DFT results

[ωB97M-V//ωB97X-D3(BJ)] vapor-phase elimination of atomic H from RuH2Cl2 to give RuHCl2 (remark: not checked against measurements): ΔE_diss(0 K) = 2.37 eV
[r2SCAN+rVV10] calcium-doped ZrO2 in the polar Pca2_1 phase, Ca on 6.25% of cation sites with compensating V_O on 3.12% of O sites, zero pressure, one Zr30Ca2O62 SQS (remark: not checked against measurements; the polar phase is strongly distorted): a = 5.221 Å, lattice parameter b = 5.091 Å, lattice constant c = 5.134 Å
[HSE06-D3(BJ)//r2SCAN+rVV10] fluorinated (-111) facet of m-ZrO2 carrying 18.0 F per square nanometre, reaction Zr* + 4 F* + 3 Hacac(g) → Zr vacancy + ZrF(acac)3(g) + 3 HF(g) at a top Zr atom (originally bonded to already come out onto the surface, 6.4 Å from its site, and has 6 F), rebuilt surface geometry, in-plane cell area 1.33 nm² (remark: r2SCAN+rVV10 missed its lab check on which materials etch; the surface has many rebuilt forms, and lower ones may exist; the surface is metastable, as it has a lower form): overall reaction energy per atom removed = 2.32 eV
[rev-vdW-DF2//r2SCAN+rVV10] SiH2Cl2 on 4H-SiC(0001) terminated by one H atom per surface Si atom, non-dissociative adsorption, θ = 1.02 nm⁻² (remark: not checked against measurements): adsorption energy (negative if bound) = -0.24 eV
[RPBE ΔSCF on r2SCAN+rVV10 geometries] adsorbate-free Ir(111), C atom (bonded to 3 H and Al) of intact adsorbed AlMe2(OiPr), adsorbate coverage of 0.98 per nm² (remark: not checked against measurements; partly dissociated, with a bond stretched by over 18%): ΔBE (C 1s, adsorbate-free surface WF added) vs. C bonded to 3 H and Al in the gas-phase DMAI monomer, AlMe2(OiPr) = -1.06 eV
[PBEsol on HSE06 geometries] all-amorphous Al2O3-on-InGaZnO4 stack, O vacancy with added Cl (charge +1; 5.2 Å into the amorphous Al2O3 from the interface; nearest its centre are Cl at 0.0 Å, Al at 2.3 Å and Al at 2.3 Å) in a stack (remark: atoms' shifts narrowly missed their lab check; one small model of the interface): defect-induced ΔEB(O 1s) (initial state, one atom 2.9 Å from the defect center, lower of 2 distinct values there) = 0.34 eV, change in O 1s binding energy on introducing the defect (initial-state model, single atom, higher in value of 2 kinds of site 2.9 Å from the defect centre) = 0.79 eV, initial-state Al 2p XPS shift produced by the defect at a single atomic site 2.9 Å from its center = 0.55 eV, defect-induced ΔEB(O 1s) (initial state, one atom 3.0 Å from the defect center, lower of 2 distinct values there) = 0.23 eV, change in O 1s binding energy on introducing the defect (initial-state model, single atom, higher in value of 2 kinds of site 3.0 Å from the defect centre) = 0.66 eV, defect-induced ΔEB(O 1s) (initial state, one atom 3.2 Å from the defect center, lower of 2 distinct values there) = 0.10 eV
[ωB97M-V//r2SCAN+rVV10] acetylacetone (enol) adsorbed on Ge(100)-(2×1), with one OH and one H on each dimer, and every OH on the same side of the row, non-dissociative adsorption, θ = 0.78 nm⁻² (remark: not checked against measurements): adsorption energy (negative if bound) = -0.71 eV
[HSE06-D3(BJ)//r2SCAN+rVV10] ZnF2(110) surface, reaction Zn(py)2* + 2 F* → Zn vacancy + ZnF2(py)2(g) (py = pyridine) at a top Zn atom (originally bonded to 5 F), A = 1.65 nm² per surface cell (remark: not checked against measurements; a state may be metastable): desorption energy of the etching product = 3.73 eV
[r2SCAN ΔSCF on r2SCAN+rVV10 geometries] bare W(110), C atom (in C4H10AlO; bonded to 3 H and Al) of reacted AlMe2(OiPr) (split into C4H10AlO (on W) and CH3 (on W)), coverage 0.88 per nm² (remark: its lab check passed, but had no case like this; other products may be lower; a charge-transfer final state, so the main line may lie higher): C 1s core-level binding energy relative to EF (calibrated against one experimental peak) = 283.65 eV
[ωB97M-V/SMD//B3LYP-D4 with 12 explicit outer waters] H⁺ release from aqueous [Hg(OH)(H2O)3]⁺ with elimination of H2O to form dissolved [Hg(OH)2(H2O)] (remark: this method missed its lab check; the method's mean absolute error on like measurements is 1.6 log units): dissociation constant (pKa, 25 °C) = 4.5, standard Gibbs free energy of reaction at 25 °C = 25.5 kJ/mol
[RPBE//rev-vdW-DF2] surface dissociation AlH(N(CH3)2)* → AlH* + N(CH3)2* on NiAl(110) with Al/Ni termination (remark: this method puts whole depositions too far uphill): reaction energy for separately adsorbed reactants and products = 0.83 eV
[ωB97M-V//ωB97X-D3(BJ)] the gas-phase dissociative electron attachment e⁻ + TeMe(SH) → Te(SH)⁻ + CH3 (remark: not checked against measurements): reaction threshold energy from thermochemistry at 0 K = 0.17 eV